Formula; Symmetry; System; Method; Result
VAl2Fe; I-4m2; -; PBEsol; "ρ_calc 5.222 g/cm^3; mean nearest-neighbor separation 2.579 Å"
potassium lanthanum hafnium oxide KLaHf2O6; Amm2; -; WC; computed minimum vertical band gap 3.770 eV
HgB2GeO6; R-3; -; PBEsol; V/N 10.1 Å³ per atom
BiPTe2S4; P1; at 2 GPa; PBEsol; "ρ_calc 5.289 g/cm^3; mean nearest-neighbor separation 2.320 Å; shortest Te nearest-neighbour distance 2.446 Å; maximum first-shell bond length around tellurium 2.799 Å; volumetric change -10.39 %"